## orthorhombic Cu2TaNb3Sb6 (space group Fmm2)
PET-OMAD-S (machine-learned potential) results
isotropic shear modulus μ (Hill approximation): 71.04 GPa
Young's modulus (Voigt–Reuss–Hill average): 179.9 GPa
max. Γ phonon freq. (computed cell): 233.1 1/cm
formation energy referenced to the P-4m2 phases of CuNb2Sb3 and CuTa2Sb3: -0.373 meV/atom
Poisson's ratio from the Hill-averaged bulk and shear moduli: 0.266
v_L (polycrystal): 4.855 km/s

## tetragonal VNbO4 (space group P-421m)
PET-OMat-S (machine-learned potential) results
isotropic shear modulus μ (Hill approximation): 78.04 GPa
Young's modulus (Voigt–Reuss–Hill average): 206.4 GPa
elastic constant C11: 254.4 GPa
elastic constant C12: 173.1 GPa
elastic constant C13: 136.2 GPa
elastic constant C33: 349.7 GPa

## tetragonal LiCuAl2Se4 (space group I-42m)
r²SCAN results
isotropic shear modulus μ (Hill approximation): 25.51 GPa
Young's modulus (Voigt–Reuss–Hill average): 66.52 GPa
elastic constant C11: 79.17 GPa
elastic constant C12: 51.32 GPa
elastic constant C13: 42.86 GPa
elastic constant C33: 77.00 GPa

## monoclinic Zr2Ti2MoC4 (space group Cm)
MACE-MPA-0 (machine-learned potential) results
isotropic shear modulus μ (Hill approximation): 129.6 GPa
Young's modulus (Voigt–Reuss–Hill average): 319.9 GPa
max. Γ phonon freq. (computed cell): 701.7 1/cm
formation energy referenced to the I4/m phases of Ti4MoC4 and Zr4MoC4: 53.96 meV/atom
Poisson's ratio from the Hill-averaged bulk and shear moduli: 0.234
v_L (polycrystal): 7.762 km/s

## monoclinic Pd3NiSi4 (space group Pm)
PET-OMat-S (machine-learned potential) results
isotropic shear modulus μ (Hill approximation): 54.95 GPa
Young's modulus (Voigt–Reuss–Hill average): 146.6 GPa
max. Γ phonon freq. (computed cell): 388.1 1/cm
Poisson's ratio from the Hill-averaged bulk and shear moduli: 0.334
v_L (polycrystal): 5.568 km/s
aggregate shear-wave velocity V_S: 2.782 km/s

## cubic LaYPdCu (space group F-43m)
PET-OMat-S (machine-learned potential) results
isotropic shear modulus μ (Hill approximation): 20.84 GPa
Young's modulus (Voigt–Reuss–Hill average): 56.86 GPa
elastic constant C11: 100.2 GPa
elastic constant C12: 54.45 GPa
elastic constant C44: 19.59 GPa
Poisson's ratio from the Hill-averaged bulk and shear moduli: 0.364

## tetragonal ZrTi7Au2Ag2 (space group I4mm)
EAM (force field) results
remark: doubtful: it relaxed to a cell whose proportions differ from the given one's by over 8%
isotropic shear modulus μ (Hill approximation): 27.00 GPa
Young's modulus (Voigt–Reuss–Hill average): 74.59 GPa
max. Γ phonon freq. (computed cell): 253.7 1/cm
formation energy referenced to the P4/mmm phases of Zr4AuAg and Ti4AuAg: -11.9 meV/atom
Poisson's ratio from the Hill-averaged bulk and shear moduli: 0.381
v_L (polycrystal): 4.254 km/s

## tetragonal LaY3Ag2 (space group P4/mmm)
MACE-MPA-0 (machine-learned potential) results
isotropic shear modulus μ (Hill approximation): 24.10 GPa
Young's modulus (Voigt–Reuss–Hill average): 60.99 GPa
elastic constant C11: 78.20 GPa
elastic constant C12: 32.06 GPa
elastic constant C13: 30.47 GPa
elastic constant C33: 54.30 GPa

## tetragonal Ca2HFBr2 (space group P-4m2)
r²SCAN+D3(BJ) results
isotropic shear modulus μ (Hill approximation): 21.70 GPa
Young's modulus (Voigt–Reuss–Hill average): 52.53 GPa
elastic constant C11: 96.69 GPa
elastic constant C12: 18.24 GPa
elastic constant C13: 21.29 GPa
elastic constant C33: 22.99 GPa

## orthorhombic Au6CuAl2 (space group Fmmm)
EAM (force field) results
remark: doubtful: it relaxed to a cell whose proportions differ from the given one's by over 8%
isotropic shear modulus μ (Hill approximation): 30.28 GPa
Young's modulus (Voigt–Reuss–Hill average): 84.62 GPa
Poisson's ratio from the Hill-averaged bulk and shear moduli: 0.397
v_L (polycrystal): 3.495 km/s
aggregate shear-wave velocity V_S: 1.442 km/s
Debye characteristic temperature from elastic data: 191.0 K

## monoclinic In3Ga4PAs6 (space group Cm)
GGA-PBEsol results
isotropic shear modulus μ (Hill approximation): 34.78 GPa
Young's modulus (Voigt–Reuss–Hill average): 88.13 GPa
Poisson's ratio from the Hill-averaged bulk and shear moduli: 0.267
empirically estimated Vickers hardness: 5.252 GPa

## LaAlB2O6 (space group R-3)
SevenNet-0+D3(BJ) (machine-learned potential) results
isotropic shear modulus μ (Hill approximation): 61.05 GPa
Young's modulus (Voigt–Reuss–Hill average): 160.7 GPa
elastic constant C11: 314.4 GPa
elastic constant C12: 114.4 GPa
elastic constant C13: 93.61 GPa
elastic constant C33: 160.6 GPa